Crystal  Functional  Remark  Hopping barrier on the upper terrace [eV]  Hopping barrier along the step's foot [eV]  Barrier for descending the step by a hop, from its upper edge [eV]  Ehrlich-Schwoebel barrier by a hop (descent saddle less terrace saddle) [eV]  Barrier for descending the step by exchange, from its upper edge [eV]  Ehrlich-Schwoebel barrier by exchange (descent saddle less terrace saddle) [eV]
isolated Al adatom at the B-type step (triangular microfacet) on Hf(0001)  r2SCAN+rVV10  this method missed its lab check on barriers; the slab's magnetism may be an artefact  0.279  0.518  1.005  0.767  0.214  -0.023